DFT results

According to r2SCAN, orthorhombic Pt3As2 [Ibam] has a small-sphere absorption in water over the 400–700 nm range of 14 μm²/μm³ and a small-sphere absorption in water over the 700–1350 nm range of 4.1 μm²/μm³.
At the r²SCAN+rVV10 level, double perovskite ScKCs2Cl6 shows an average electron effective mass of 3.40 m₀.
At the r²SCAN+U level, rhombohedral Ni2CuSbO6 [R3] shows an average electron effective mass of 8.60 m₀.
At the r2SCAN level, MnNi9In2 [P4/mmm] shows a ρλ product along the least favorable axis of 13.1 ×10⁻¹⁶ Ω m² and a current spin polarisation P of 50 %.